Simulation summary

r²SCAN gives YFeIrSi2 [I-4m2] a formation energy of -0.87 eV/atom.
r²SCAN gives Y6Cu4AgAu [I4/mmm] a formation energy of -0.37 eV/atom.